DFT results

We ran PBEsol on HSE06 geometries on As on O's site in wurtzite ZnO (P63mc) (charge +1, spin 1, about C1 symmetry, nucleus: Zn with 3 O at 1.92 Å and 1 As at 2.47 Å, 2.47 Å from the atom with the most spin) (remark: the isotropic part lacks core polarization) and found that its isotropic hyperfine coupling constant of ⁶⁷Zn is 0.37 MHz and its axial hyperfine parameter b(⁶⁷Zn) (where A∥ = a + 2b) is 5.22 MHz.

When the fluorine–nitrogen complex (F_O–N_O) in InGaZnO₄ (IGZO) (P2/m, no. 10) (Ga and Zn ordered in rows, charge +1, spin 1/2, on the O site with 2 Ga and 2 Zn at a mean 2.03 Å and the O site with 3 In and 1 Zn at a mean 2.12 Å, about Cs symmetry, nucleus: Zn with 4 O at 1.94 to 2.02 Å, 2.57 Å from the atom with the most spin) is calculated with DD-PBE0 on HSE06 geometries (remark: the isotropic part lacks core polarization), the isotropic hyperfine coupling constant of ⁶⁷Zn is -14.6 MHz and the axial hyperfine parameter b(⁶⁷Zn) (where A∥ = a + 2b) is 1.92 MHz.